First-principles data

Gd<sub>2</sub>Mg<sub>3</sub>Ni<sub>2</sub> (110) surface (Cmmm), film thickness 11.4 Å
functional: PET-OMat-S (machine-learned potential)
γ<sub>surf</sub>: 0.92 J/m²

Al<sub>3</sub>As<sub>2</sub>InP<sub>2</sub> (11-20) surface (R3m), film thickness 8.0 Å
functional: GGA-PBEsol
γ<sub>surf</sub>: 0.78 J/m²

Ge<sub>2</sub>HfO<sub>8</sub>Sn (010) surface (Cmmm), film thickness 9.9 Å
functional: vdW-DF3-opt2
remark: doubtful: it includes the strain energy of another functional's geometry
γ<sub>surf</sub>: 1.46 J/m²

AgCuIn<sub>8</sub>Ni<sub>2</sub> (110) surface (P422), film thickness 13.9 Å
functional: HSE
remark: doubtful: it includes the strain energy of another functional's geometry
γ<sub>surf</sub>: 0.63 J/m²

Cu<sub>3</sub>Ni (11-20) surface (R-3m), film thickness 3.7 Å
functional: r²SCAN
γ<sub>surf</sub>: 1.99 J/m²

ScIrAl2 (Cmcm), (001) surface, 7.0 Å film
functional: HSE
remark: doubtful: it includes the strain energy of another functional's geometry
γ<sub>surf</sub>: 1.71 J/m²

AlB2-type tantalum diboride (10-11) surface (P6/mmm), film thickness 4.1 Å
functional: r2SCAN+SOC
γ<sub>surf</sub>: 1.89 J/m²

Rh<sub>5</sub>W<sub>4</sub>Zn (110) surface (P4/mmm), film thickness 5.8 Å
functional: PET-MAD-S 1.6 (machine-learned potential)
γ<sub>surf</sub>: 3.15 J/m²

MoPd<sub>2</sub> (100) surface (Cmcm), film thickness 8.2 Å
functional: GGA-PBEsol
γ<sub>surf</sub>: 2.57 J/m²

AuPd<sub>4</sub>Sn (110) surface (C2/m), film thickness 7.1 Å
functional: HSE
remark: doubtful: it includes the strain energy of another functional's geometry
γ<sub>surf</sub>: 1.39 J/m²

AlC<sub>2</sub>SnTi<sub>4</sub> (11-20) surface (P-6m2), film thickness 6.2 Å
functional: GGA-PBEsol
γ<sub>surf</sub>: 2.48 J/m²

BaGaPd<sub>2</sub>Sb (100) surface (P4/nmm), film thickness 4.6 Å
functional: GGA-PBEsol
γ<sub>surf</sub>: 0.76 J/m²

HfRu<sub>3</sub>Sc<sub>2</sub> (101) surface (P4/mmm), film thickness 12.1 Å
functional: SCAN+rVV10
remark: doubtful: it includes the strain energy of another functional's geometry
γ<sub>surf</sub>: 2.76 J/m²

RbAgI2 (I-4m2), (100) surface, 9.0 Å film
functional: SevenNet-0 (machine-learned potential)
γ<sub>surf</sub>: 0.08 J/m²

BiSb<sub>3</sub>Te<sub>6</sub> (010) surface (Imm2), film thickness 12.6 Å
functional: GGA-PBEsol
remark: doubtful: the cells may differ in a second way, such as a distortion that only some of them made, so their differences needn't come from the stated change
γ<sub>surf</sub>: 0.12 J/m²

AsLaSbY (11-20) surface (R3m), film thickness 8.6 Å
functional: AM05
remark: doubtful: it includes the strain energy of another functional's geometry
γ<sub>surf</sub>: 1.11 J/m²

WP4 (C2/c), (001) surface, 8.1 Å film
functional: HSE
remark: doubtful: it includes the strain energy of another functional's geometry
γ<sub>surf</sub>: 1.20 J/m²

OSrTeZn (100) surface (Cmc2<sub>1</sub>), film thickness 6.4 Å
functional: r2SCAN+rVV10
remark: doubtful: it includes the strain energy of another functional's geometry
γ<sub>surf</sub>: 0.58 J/m²

InLa<sub>8</sub>Mg<sub>2</sub> (001) surface (C2/m), film thickness 22.8 Å
functional: SOGGA
remark: doubtful: it includes the strain energy of another functional's geometry
γ<sub>surf</sub>: 0.99 J/m²

perovskite-type cadmium metagermanate (001) surface, film thickness 10.5 Å
functional: GGA-PBEsol
γ<sub>surf</sub>: 0.96 J/m²

BaMnO<sub>6</sub>Pt (11-20) surface (P312), film thickness 5.1 Å
functional: LDA+U
remark: doubtful: it includes the strain energy of another functional's geometry
γ<sub>surf</sub>: 1.12 J/m²

At<sub>2</sub>Cs<sub>2</sub>ORb<sub>2</sub> (100) surface (I4/mmm), film thickness 14.2 Å
functional: DFT-LDA
remark: doubtful: it includes the strain energy of another functional's geometry
γ<sub>surf</sub>: 0.23 J/m²

AgAu (001) surface (Pmma), film thickness 10.0 Å
functional: rev-vdW-DF2
remark: doubtful: it includes the strain energy of another functional's geometry
γ<sub>surf</sub>: 1.04 J/m²

GaInS<sub>2</sub>Se (010) surface (Cm), film thickness 3.8 Å
functional: PET-OMat-S+D3(BJ) (machine-learned potential)
γ<sub>surf</sub>: 0.44 J/m²

Ce<sub>2</sub>Ni<sub>2</sub>Sn (001) surface (Immm), film thickness 7.7 Å
functional: GGA-PBEsol
γ<sub>surf</sub>: 1.34 J/m²

As<sub>4</sub>BeCdSn<sub>2</sub> (100) surface (I-4), film thickness 11.6 Å
functional: r²SCAN
γ<sub>surf</sub>: 0.78 J/m²

CuIn<sub>4</sub>Pt<sub>2</sub> (10-11) surface (R-3m), film thickness 11.0 Å
functional: PET-OMAD-S (machine-learned potential)
γ<sub>surf</sub>: 0.83 J/m²

Ga<sub>2</sub>Mg<sub>3</sub>Rh (001) surface (Immm), film thickness 7.7 Å
functional: r2SCAN+SOC
remark: doubtful: it includes the strain energy of another functional's geometry
γ<sub>surf</sub>: 0.78 J/m²

CrNb<sub>3</sub> (110) surface (Fm-3m), film thickness 11.2 Å
functional: MACE-MPA-0 (machine-learned potential)
γ<sub>surf</sub>: 2.14 J/m²

Co<sub>5</sub>Cr (010) surface (Cm), film thickness 7.4 Å
functional: GGA-PBEsol
remark: doubtful: the cells may be in different spin or electronic states, so their differences needn't come from the stated change
γ<sub>surf</sub>: 3.18 J/m²

Al<sub>2</sub>GaN<sub>2</sub>P (11-20) surface (P3m1), film thickness 8.3 Å
functional: PET-OMAD-S (machine-learned potential)
γ<sub>surf</sub>: 0.88 J/m²

AuRu<sub>4</sub>Sc<sub>5</sub> (110) surface (P4/mmm), film thickness 9.1 Å
functional: DFT-LDA
remark: doubtful: it includes the strain energy of another functional's geometry
γ<sub>surf</sub>: 2.11 J/m²